First-principles data

GGA-PBEsol predicts that BeCN2 (I-4m2) (under an applied pressure of 2.5 GPa) has a lowest Γ-point phonon frequency excluding acoustic modes (imaginary reported as negative) of 358.2 cm^-1.
r²SCAN gives AlGaIn2O6 (P-6m2) (under an applied pressure of 10 GPa) a lowest Γ-point phonon frequency excluding acoustic modes (imaginary reported as negative) of 93.96 cm^-1 and a lattice thermal conductivity in the c direction at room temperature of 30.70 W/(m K).
r²SCAN predicts that As4Ga3In2Sb (Cm) (lattice fixed to that of In2Al3As4Sb) has a lowest Γ-point phonon frequency excluding acoustic modes (imaginary reported as negative) of 51.18 cm^-1.
HSE predicts that InPd3 (Pm-3m) (uniaxial strain ∥ [110]: +0.8%) has a lowest Γ-point phonon frequency excluding acoustic modes (imaginary reported as negative) of 113.8 cm^-1.
GGA-PBEsol predicts that AsCuOPd (P4/nmm) has a lowest Γ-point phonon frequency excluding acoustic modes (imaginary reported as negative) of 29.13 cm^-1.
r²SCAN gives Cs4Pt2S2TeSe (Cm) a lowest Γ-point phonon frequency excluding acoustic modes (imaginary reported as negative) of 35.08 cm^-1, an average ε∞ of 5.545 and a n_avg (long-wavelength limit, mean over directions) of 2.355.
SevenNet-0 (machine-learned potential) predicts that ordered Ga0.4Al0.6As (Cm) (uniaxial strain ∥ [100]: -2.4%) has a lowest Γ-point phonon frequency excluding acoustic modes (imaginary reported as negative) of 74.38 cm^-1.
GFN1-xTB (tight binding) gives AlAs4Ga5P2 (R3) (uniaxial strain ∥ [1-100]: +2.4%) a lowest Γ-point phonon frequency excluding acoustic modes (imaginary reported as negative) of 54.57 cm^-1.
PET-OMat-S (machine-learned potential) gives TaWZr2C4 (Pmm2) a lowest Γ-point phonon frequency excluding acoustic modes (imaginary reported as negative) of 74.60 cm^-1.
GGA-PBEsol gives Al2NP (P3m1) (under an applied pressure of 4.5 GPa) a lowest Γ-point phonon frequency excluding acoustic modes (imaginary reported as negative) of 54.60 cm^-1.
GGA-PBEsol predicts that B2Ba2CdO6 (C2/m) (uniaxial strain ∥ [010]: +2%) has a lowest Γ-point phonon frequency excluding acoustic modes (imaginary reported as negative) of 83.21 cm^-1, an average ε∞ of 3.676 and a n_avg (long-wavelength limit, mean over directions) of 1.917.
PET-OMat-S (machine-learned potential) predicts that hcp Ir ((11-20) in-plane biaxial strain of +3.6%) has a lowest Γ-point phonon frequency excluding acoustic modes (imaginary reported as negative) of 99.28 cm^-1.